DFT results

polar orthorhombic (Pca21) ZrO2 with Lu on 12.5% of the cation sites and Nb on 12.5% of the cation sites, stress-free, one quasi-random Zr24Lu4Nb4O64 cell, single domain, axis 1 the long one and 3 along the polarization as counted from fluorite by DFT (PBEsol) (remark: not checked against measurements) → piezoelectric coefficient e33 -1.62 C/m², piezoelectric coefficient e31 -1.99 C/m², piezoelectric coefficient e32 -1.87 C/m², piezoelectric coefficient e15 -0.33 C/m², piezoelectric coefficient e24 0.85 C/m²
wurtzite ZnO with Be on 33.3% of the cation sites, stress-free, one quasi-random Zn32Be16O48 cell, single domain by DFT-LDA (remark: not checked against measurements) → piezoelectric coefficient e33 1.05 C/m², piezoelectric coefficient e31 -0.60 C/m², piezoelectric coefficient e15 -0.41 C/m², effective thin-film piezoelectric coefficient e31,f -1.05 C/m²
ferroelectric Pca21-phase ZrO₂ with uncompensated V_O (1.56% of O sites), (111) thin film biaxially strained by 0%, Zr₃₂O₆₃ simulation cell, single-domain state, x_1 along the long axis, x_3 along P measured from fluorite by DFT (PBEsol) (remark: not checked against measurements) → piezoelectric coefficient e33 -1.73 C/m², piezoelectric coefficient e31 -1.44 C/m², piezoelectric coefficient e32 -1.76 C/m², piezoelectric coefficient e15 -0.23 C/m², piezoelectric coefficient e24 0.77 C/m²
wurtzite Al0.83Sc0.17N with La on 16.7% of the cation sites, stress-free, one quasi-random Al32Sc8La8N48 cell, single domain by DFT (PBEsol) (remark: not checked against measurements) → piezoelectric coefficient e33 2.16 C/m², piezoelectric coefficient e31 -0.59 C/m², piezoelectric coefficient e15 -0.58 C/m², effective thin-film piezoelectric coefficient e31,f -1.72 C/m²
wurtzite-type Al₀.₆₇Sc₀.₃₃N doped with beryllium on 8.33% of the cation sites and oxygen on 8.33% of the anion sites, no applied stress, one SQS realization with cell contents Al₂₈Sc₁₆Be₄N₄₄O₄, uniformly poled (one domain) by r2SCAN meta-GGA (remark: not checked against measurements; functionals disagree widely) → piezoelectric coefficient e33 2.42 C/m²
polar orthorhombic (Pca21) ZrO₂ with La on 6.25% of the cation sites and compensating vacancies on 1.56% of the O sites, (111)-oriented film, ε = +2% (biaxial), one Zr₃₀La₂O₆₃ special quasirandom structure, monodomain, x1 along the long cell axis, x3 along P referenced to fluorite by DFT-LDA (remark: not checked against measurements) → piezoelectric coefficient e33 -1.70 C/m², piezoelectric coefficient e31 -1.79 C/m², piezoelectric coefficient e32 -2.04 C/m², piezoelectric coefficient e15 -0.24 C/m², piezoelectric coefficient e24 0.79 C/m²
neodymium-doped wurtzite AlN (8.33% of cation sites), no applied stress, one SQS realization with cell contents Al₄₄Nd₄N₄₈, uniformly poled (one domain) by HSE06 hybrid DFT (remark: not checked against measurements) → piezoelectric coefficient e33 1.55 C/m², piezoelectric coefficient e31 -0.62 C/m², piezoelectric coefficient e15 -0.38 C/m², effective thin-film piezoelectric coefficient e31,f -1.14 C/m²
HfO₂:(Y,F) in the polar Pca2₁ phase, 12.5% cation-site Y and 6.25% anion-site F, zero external stress, one Hf₂₈Y₄O₆₀F₄ SQS supercell, one domain, index 1 for the long axis and 3 for the polar axis, pointing along P relative to fluorite by HSE06 hybrid DFT (remark: not checked against measurements) → piezoelectric coefficient e33 -1.00 C/m², piezoelectric coefficient e31 -1.34 C/m², piezoelectric coefficient e32 -1.13 C/m², piezoelectric coefficient e15 -0.21 C/m², piezoelectric coefficient e24 0.51 C/m²
aluminum-doped wurtzite Ga₀.₇₅Sc₀.₂₅N (33.3% of cation sites), no applied stress, one SQS realization with cell contents Ga₂₀Al₁₆Sc₁₂N₄₈, uniformly poled (one domain) by DFT (PBEsol) (remark: not checked against measurements) → piezoelectric coefficient e33 1.85 C/m², piezoelectric coefficient e31 -0.61 C/m², piezoelectric coefficient e15 -0.28 C/m², effective thin-film piezoelectric coefficient e31,f -1.51 C/m²
polar orthorhombic (Pca21) Hf₀.₅Zr₀.₅O₂ with Mg on 3.12% of the cation sites and compensating vacancies on 1.56% of the O sites, (001)-oriented film, ε = -2% (biaxial), one Zr₁₆Hf₁₅MgO₆₃ special quasirandom structure, monodomain, x1 along the long cell axis, x3 along P referenced to fluorite by r2SCAN meta-GGA (remark: not checked against measurements; functionals disagree widely) → piezoelectric coefficient e33 -0.47 C/m²
ZrO₂:(Ta,N) in the polar Pca2₁ phase, 12.5% cation-site Ta and 6.25% anion-site N, zero external stress, one Zr₂₈Ta₄O₆₀N₄ SQS supercell, one domain, index 1 for the long axis and 3 for the polar axis, pointing along P relative to fluorite by r2SCAN+rVV10 (remark: not checked against measurements) → piezoelectric coefficient e33 -1.48 C/m², piezoelectric coefficient e31 -2.02 C/m², piezoelectric coefficient e32 -1.95 C/m², piezoelectric coefficient e15 -0.36 C/m², piezoelectric coefficient e24 0.81 C/m²
Be/Si co-substituted wurtzite GaN with cation-site fractions of 25% Be and 25% Si, no applied stress, one SQS realization with cell contents Ga₂₄Be₁₂Si₁₂N₄₈, uniformly poled (one domain) by r2SCAN+rVV10 (remark: not checked against measurements) → piezoelectric coefficient e33 0.54 C/m², piezoelectric coefficient e31 -0.23 C/m², piezoelectric coefficient e15 -0.15 C/m², effective thin-film piezoelectric coefficient e31,f -0.35 C/m²
wurtzite ZnO with Ca on 8.33% of the cation sites, (0001) film at +2% biaxial strain, one quasi-random Zn44Ca4O48 cell, single domain by DFT-LDA (remark: not checked against measurements) → piezoelectric coefficient e33 1.84 C/m², piezoelectric coefficient e31 -0.52 C/m², piezoelectric coefficient e15 -0.42 C/m², effective thin-film piezoelectric coefficient e31,f -1.77 C/m²
Li/Ga co-substituted wurtzite ZnO with cation-site fractions of 4.17% Li and 4.17% Ga, no applied stress, one SQS realization with cell contents Zn₄₄Li₂Ga₂O₄₈, uniformly poled (one domain) by r2SCAN meta-GGA (remark: not checked against measurements) → piezoelectric coefficient e33 1.25 C/m², piezoelectric coefficient e31 -0.63 C/m², piezoelectric coefficient e15 -0.48 C/m², effective thin-film piezoelectric coefficient e31,f -1.25 C/m²
cadmium-doped wurtzite ZnO (25% of cation sites), (0001) film, +2% biaxial strain, one Zn₃₆Cd₁₂O₄₈ SQS, single-domain by r2SCAN+rVV10 (remark: not checked against measurements) → piezoelectric coefficient e33 1.80 C/m², piezoelectric coefficient e31 -0.54 C/m², piezoelectric coefficient e15 -0.45 C/m², effective thin-film piezoelectric coefficient e31,f -1.85 C/m²
polar orthorhombic (Pca21) ZrO2 with Si on 3.12% of the cation sites and uncompensated vacancies on 3.12% of the O sites, stress-free, one quasi-random Zr31SiO62 cell, single domain, axis 1 the long one and 3 along the polarization as counted from fluorite by r2SCAN meta-GGA (remark: not checked against measurements) → piezoelectric coefficient e33 -1.77 C/m², piezoelectric coefficient e31 -1.49 C/m², piezoelectric coefficient e32 -1.36 C/m², piezoelectric coefficient e15 -0.22 C/m², piezoelectric coefficient e24 1.01 C/m²